Simulation summary

With transition-state theory on optB88-vdW//r²SCAN+rVV10, we obtain for the reaction [C2H5O]* + MoOCl4 → Cl* + [C2H5O]MoOCl3 at a full inhibitor layer of ethanol (bound by EtOH + OH* → C2H5O* + H2O; 3.4 per nm²) on amorphous SiO2 with 4.1 OH per nm² (1.45 nm² cell, gas at 10 Pa) (remark: not checked against measurements; an unconfirmed saddle; one patch of a glass that a learned potential made; the slab has a lower form; with estimated vibrations) a log10(r$_{net}$ / s⁻¹) per site at 250 °C, competing reactions neglected of -3.6, a log10(r$_{net}$ / s⁻¹) per site at 400 °C, competing reactions neglected of -3.1 and a log10(r$_{net}$ / s⁻¹) per site at 550 °C, competing reactions neglected of -2.7. With transition-state theory on rev-vdW-DF2//r²SCAN+rVV10, we obtain for the reaction Zr(NMe2)4 → Zr(NMe2)3* + NMe2* (Zr(NMe2)4 = tetrakis(dimethylamido)zirconium) at a full inhibitor layer of butanethiol (bound by BuSH → C4H9* + S* + ½ H2; 2.7 per nm²) on bare W(110) slab (1.48 nm² cell, gas at 10 Pa) (remark: not checked against measurements; from a constrained structure, not a true saddle; the inhibitors move aside, over an unknown barrier; the product can fall back, so it assumes a further step that takes 1 s; the top may be a constrained point on the way into the layer; with estimated vibrations) a log10(r$_{net}$ / s⁻¹) per site at 150 °C, competing reactions neglected of -15.2, a log10(r$_{net}$ / s⁻¹) per site at 250 °C, competing reactions neglected of -16.3 and a log10(r$_{net}$ / s⁻¹) per site at 350 °C, competing reactions neglected of -16.9. Calculations on the reaction [C2H6N]* + Ru(dmbd)(CO)3 → [C2H6N]Ru(dmbd)(CO)2* + CO (Ru(dmbd)(CO)3 = tricarbonyl(2,3-dimethylbutadiene)ruthenium) at a full inhibitor layer of bis(dimethylamino)dimethylsilane (bound by SiMe2(NMe2)2 → SiC4H12N* + C2H6N*; 1.1 per nm²) on bare TiN(100) surface (1.78 nm² cell, gas at 10 Pa) with transition-state theory on optB88-vdW//r²SCAN+rVV10 (remark: not checked against measurements; from a constrained structure, not a true saddle; its electronic state is in doubt; with estimated vibrations) yield a log10(r$_{net}$ / s⁻¹) per site at 150 °C, competing reactions neglected of -15.4, a log10(r$_{net}$ / s⁻¹) per site at 250 °C, competing reactions neglected of -13.1 and a log10(r$_{net}$ / s⁻¹) per site at 350 °C, competing reactions neglected of -11.6. With transition-state theory on r²SCAN+rVV10, we obtain for the reaction HfCl4 → HfCl3* + Cl* at a full inhibitor layer of (dimethylamino)trimethylsilane (bound by SiMe3(NMe2) → SiC5H14N* + ½ H2; 1.8 per nm²), less one molecule per cell, on bare Pt(111) (1.67 nm² cell, gas at 10 Pa) (remark: not checked against measurements; an unconfirmed saddle; the product can fall back, so it assumes a further step that takes 1 s; with estimated vibrations) a log10(r$_{net}$ / s⁻¹) per site at 150 °C, competing reactions neglected of -3.1, a log10(r$_{net}$ / s⁻¹) per site at 250 °C, competing reactions neglected of -2.3 and a log10(r$_{net}$ / s⁻¹) per site at 350 °C, competing reactions neglected of -1.8.